Simulation summary

trigonal PtSe$_2$(0001) grown on cubic BaS(100) was studied in r²SCAN+rVV10 (remark: this method failed a lab check: work of separation), where its W$_{sep}$ equals 0.422 J/m2.

orthorhombic BaB$_2$Se$_6$(001) grown on cubic InP(100) was studied in r²SCAN+rVV10, where its W$_{sep}$ equals 0.275 J/m2, its shortest nearest-neighbor distance across the interface equals 2.83 Å and its interface dipole (ID) equals -0.352 eV.

Within r²SCAN+rVV10, monoclinic ZrSe$_3$(001) grown on zircon-type HfSiO$_4$(101) is found to have a W$_{sep}$ of 0.507 J/m2, a shortest nearest-neighbor distance across the interface of 2.97 Å and an interface dipole (ID) of -0.564 eV.

hexagonal Ti$_2$GaC(0001) grown on orthorhombic BiVO$_4$(010) was studied in r²SCAN+rVV10 (remark: this method failed a lab check: work of separation), where its W$_{sep}$ equals 3.72 J/m2.

rhombohedral KPrS$_2$(10$\bar{1}$4) grown on tetragonal Bi$_2$OS$_2$(001) was studied in r²SCAN+rVV10, where its W$_{sep}$ equals 0.432 J/m2, its shortest nearest-neighbor distance across the interface equals 3.20 Å and its interface dipole (ID) equals -0.199 eV.

Within r²SCAN+rVV10, cubic YPd$_3$(110) grown on cubic La$_2$O$_3$(110) (remark: this method failed a lab check: work of separation) is found to have a W$_{sep}$ of 2.04 J/m2.

C2/c SrGeO3(10-1) on Pmn21 Ag3PS4(010) was studied in r²SCAN+rVV10, where its W$_{sep}$ equals 0.582 J/m2, its shortest nearest-neighbor distance across the interface equals 2.42 Å and its interface dipole (ID) equals -0.191 eV.

Within r²SCAN+rVV10, F-43m CdTe(110) on F-43m ZnSe(110) is found to have a W$_{sep}$ of 0.148 J/m2, a shortest nearest-neighbor distance across the interface of 2.73 Å and an interface dipole (ID) of -0.256 eV.

Within r²SCAN+rVV10, Pm-3m AuZn(110) on Fm-3m NiSi2(110) is found to have a W$_{sep}$ of 2.12 J/m2, a shortest nearest-neighbor distance across the interface of 2.50 Å and a contact potential difference (CPD) of 0.281 eV.

Within r²SCAN+rVV10, I4/m Ga2Te5(100) on Fm-3m CeO2(111) is found to have a W$_{sep}$ of 0.307 J/m2, a shortest nearest-neighbor distance across the interface of 3.24 Å and an interface dipole (ID) of -0.270 eV.

Au(111) in contact with W$_2$C(101) (ζ-Fe2N type) was studied in r²SCAN+rVV10, where its W$_{sep}$ equals 2.93 J/m2, its work of adhesion (capped at twice the metal surface energy) equals 2.45 J/m2, its equilibrium contact angle equals 0 degrees and its vertical distance across the interface equals 1.96 Å.

I41/amd YSi2(001) on P-6m2 WC(10-10) was studied in r²SCAN+rVV10, where its W$_{sep}$ equals 3.60 J/m2, its shortest nearest-neighbor distance across the interface equals 1.90 Å and its contact potential difference (CPD) equals -0.897 eV.

F-43m ZnS(111)B on P-3m1 Er2O2Se(0001), fit 2 was studied in r²SCAN+rVV10, where its W$_{sep}$ equals 1.09 J/m2, its shortest nearest-neighbor distance across the interface equals 1.86 Å and its interface dipole (ID) equals -0.233 eV.

Within r²SCAN+rVV10, R3m KNO3(11-20) on F-43m CdTe(110) is found to have a W$_{sep}$ of 0.234 J/m2, a shortest nearest-neighbor distance across the interface of 2.44 Å and an interface dipole (ID) of -1.15 eV.

Within r²SCAN+rVV10, B1 NdS(100) grown on rhombohedral RbLuSe$_2$(11$\bar{2}$0), lattice match 2 (remark: this method failed a lab check: work of separation) is found to have a W$_{sep}$ of 0.636 J/m2.

Within r²SCAN+rVV10, Fe(110) in contact with CaF$_2$(110) (fluorite type) (remark: this method failed a lab check: a work of adhesion's change between two substrates) is found to have a W$_{sep}$ of 0.630 J/m2, a work of adhesion (capped at twice the metal surface energy) of 0.633 J/m2 and an equilibrium contact angle of 141 degrees.

orthorhombic InGaN$_2$(010) [wurtzite (10-10)] grown on orthorhombic SrGd$_2$O$_4$(101) was studied in r²SCAN+rVV10, where its W$_{sep}$ equals 1.42 J/m2, its shortest nearest-neighbor distance across the interface equals 2.14 Å and its interface dipole (ID) equals 1.39 eV.

Within r²SCAN+rVV10, I41/amd Sn(100) on P21/c Pd7Se2(001) is found to have a W$_{sep}$ of 2.27 J/m2, a shortest nearest-neighbor distance across the interface of 2.57 Å and a contact potential difference (CPD) of -0.820 eV.

hexagonal MoS$_2$(0001) grown on cubic K$_2$SiF$_6$(111) was studied in r²SCAN+rVV10, where its W$_{sep}$ equals 0.231 J/m2, its shortest nearest-neighbor distance across the interface equals 3.23 Å and its interface dipole (ID) equals 0.253 eV.

P21/c Pd7Se2(001) on C2/m CuAl(10-1) was studied in r²SCAN+rVV10, where its W$_{sep}$ equals 3.72 J/m2, its shortest nearest-neighbor distance across the interface equals 2.38 Å and its contact potential difference (CPD) equals 0.265 eV.

Within r²SCAN+rVV10, cubic CaO(100) grown on cubic Ge(110), lattice match 2 is found to have a W$_{sep}$ of 0.642 J/m2, a shortest nearest-neighbor distance across the interface of 1.88 Å and an interface dipole (ID) of -1.96 eV.

Ru(0001) in contact with AlF$_3$(01$\bar{1}$2) (rhombohedral trifluoride type) was studied in r²SCAN+rVV10 (remark: this method failed a lab check: a work of adhesion's change between two substrates), where its W$_{sep}$ equals 0.580 J/m2, its work of adhesion (capped at twice the metal surface energy) equals 0.579 J/m2 and its equilibrium contact angle equals 145 degrees.

Within r²SCAN+rVV10, body-centered cubic Na(100) grown on body-centered cubic Nb(100), lattice match 4 is found to have a W$_{sep}$ of 1.07 J/m2, a shortest nearest-neighbor distance across the interface of 3.33 Å and a contact potential difference (CPD) of -0.960 eV.

Within r²SCAN+rVV10, SiO$_2$(001) (I$\bar{4}$2d) grown on rhombohedral CaMgC$_2$O$_6$(10$\bar{1}$4), lattice match 2 is found to have a W$_{sep}$ of 1.23 J/m2, a shortest nearest-neighbor distance across the interface of 1.67 Å and an interface dipole (ID) of 3.51 eV.

TiN(001) in contact with ZrSiO$_4$(100) (zircon type) was studied in r²SCAN+rVV10 (remark: this method failed a lab check: a work of adhesion's change between two substrates), where its W$_{sep}$ equals 0.760 J/m2, its work of adhesion (capped at twice the metal surface energy) equals 0.760 J/m2 and its equilibrium contact angle equals 125 degrees.

Within r²SCAN+rVV10, orthorhombic Ca$_2$Si(100) grown on trirutile-type MgTa$_2$O$_6$(100) is found to have a W$_{sep}$ of 1.06 J/m2, a shortest nearest-neighbor distance across the interface of 2.27 Å and an interface dipole (ID) of -2.18 eV.

face-centered cubic Pb(110) grown on orthorhombic Ca$_3$VN$_3$(100) was studied in r²SCAN+rVV10 (remark: this method failed a lab check: work of separation), where its W$_{sep}$ equals 0.725 J/m2.

Within r²SCAN+rVV10, cubic ScB$_{12}$(110) grown on tetragonal InGaAs$_2$(100) [zincblende (110)] (remark: this method failed a lab check: work of separation) is found to have a W$_{sep}$ of 2.03 J/m2.

Within r²SCAN+rVV10, Re(0001) in contact with Zr-ended Zr$_2$SnC(0001) (211 MAX type) is found to have a W$_{sep}$ of 4.65 J/m2, a work of adhesion (capped at twice the metal surface energy) of 4.65 J/m2, an equilibrium contact angle of 63.2 degrees and a vertical distance across the interface of 2.48 Å.

Within r²SCAN+rVV10, tetragonal YB$_4$(100) grown on orthorhombic RuGa$_2$(001) (remark: this method failed a lab check: work of separation) is found to have a W$_{sep}$ of 2.53 J/m2.

Within r²SCAN+rVV10, B1 MgO(100) grown on tetragonal GeO$_2$(100) is found to have a W$_{sep}$ of 0.840 J/m2, a shortest nearest-neighbor distance across the interface of 1.97 Å and an interface dipole (ID) of -3.08 eV.

Within r²SCAN+rVV10, rhombohedral CdCN$_2$(01$\bar{1}$2) grown on cubic BaF$_2$(110) is found to have a W$_{sep}$ of 0.423 J/m2, a shortest nearest-neighbor distance across the interface of 2.25 Å and an interface dipole (ID) of 1.06 eV.